DFT results

Formula & Space group & Case & Theory & Remark & Result \\
\hline
intermetallic Ag$_2$CuSn & Pmmn & (100) surface, 4.7-Å-thick slab & RPBE & - & mean density of states in a window of roughly ±0.2 eV centred on E$_F$ 0.545 states/eV per atom \\
hafnium nickel arsenide (HfNi$_4$As$_2$) & P4$_2$/mnm & (001) surface, 9.4-Å-thick slab & revPBE & - & mean density of states in a window of roughly ±0.2 eV centred on E$_F$ 0.824 states/eV per atom \\
Al & - & (001) surface, 12.1-Å-thick slab & r²SCAN & - & mean density of states in a window of roughly ±0.2 eV centred on E$_F$ 0.364 states/eV per atom \\
In6Sn & C2/m & (110) surface, 9.7 Å film & revPBE & - & mean density of states in a window of roughly ±0.2 eV centred on E$_F$ 0.408 states/eV per atom \\
intermetallic BiCu & P6$_3$/mmc & (11$\bar{2}$0) surface, 11.1-Å-thick slab & WC & - & mean density of states in a window of roughly ±0.2 eV centred on E$_F$ 0.482 states/eV per atom \\
Ti3N2 & R-3c & (0001) surface, 9.5 Å film & WC & - & mean density of states in a window of roughly ±0.2 eV centred on E$_F$ 0.861 states/eV per atom \\
barium nitride (Ba$_2$N) & R$\bar{3}$m & (11$\bar{2}$0) surface, 5.9-Å-thick slab & r²SCAN & - & mean density of states in a window of roughly ±0.2 eV centred on E$_F$ 0.527 states/eV per atom \\
LiMg2Sn & Cm & (010) surface, 6.5 Å film & DFT-LDA & - & mean density of states in a window of roughly ±0.2 eV centred on E$_F$ 0.524 states/eV per atom \\
intermetallic HfRu & - & thin film exposing the (110) face, thickness: approx. 11 Å & revPBE & - & mean density of states in a window of roughly ±0.2 eV centred on E$_F$ 0.584 states/eV per atom \\
iron titanium sulfide (FeTi$_2$S$_4$) & C2/m & (001) surface, 15.0-Å-thick slab & DFT-LDA & doubtful & mean density of states in a window of roughly ±0.2 eV centred on E$_F$ 0.477 states/eV per atom \\
niobium selenide (NbSe$_2$) & P6$_3$/mmc & atomically thin sheet, 2L & DFT-LDA & - & mean density of states in a window of roughly ±0.2 eV centred on E$_F$ 0.742 states/eV per atom \\
VNbSe4 & Cmmm & (100) surface, 8.7 Å film & GGA-PBEsol & - & mean density of states in a window of roughly ±0.2 eV centred on E$_F$ 0.490 states/eV per atom; spin polarisation near the Fermi level 22.29 %; maximum local spin moment 1.184 μ_B \\
IrCu & P-6m2 & (11-20) surface, 5.3 Å film & DFT-LDA & - & mean density of states in a window of roughly ±0.2 eV centred on E$_F$ 1.043 states/eV per atom \\
pyrite-type CuSe$_2$ & - & (001) surface, 12.1-Å-thick slab & GGA-PBEsol & - & mean density of states in a window of roughly ±0.2 eV centred on E$_F$ 0.564 states/eV per atom \\
titanium vanadium molybdenum nitride (Ti$_2$VMoN$_2$) & Imm2 & - & DFT-LDA & - & mean density of states in a window of roughly ±0.2 eV centred on E$_F$ 0.730 states/eV per atom \\
titanium niobium silicide (TiNbSi$_4$) & Amm2 & - & GGA-PBE & - & mean density of states in a window of roughly ±0.2 eV centred on E$_F$ 0.413 states/eV per atom \\